NaLiTa$_{2}$O$_{4}$ (P-3m1), +1.6% biaxial strain in the (0001) plane | DFT (PBE) | ε$_{zz}$ (z normal to the (0001) plane) -0.583 %
B$_{4}$PN$_{3}$ (P-43m) | DFT (PBE) | static dielectric constant κ 8.5
LiInSe$_{2}$ (P-4m2) | B3PW91 | calculated lowest direct band-gap energy E$_{dir}$ 2.430 eV; vs expt.: LiInSe2 (Pna21): band gap 2.83 eV (298 K)
RuIr$_{2}$NbO$_{8}$ (Cmm2) | DFT (LDA) | density of states within about 0.4 eV of the Fermi energy 0.456 states/eV per atom | largest atomic spin magnetic moment 0.000 μ_B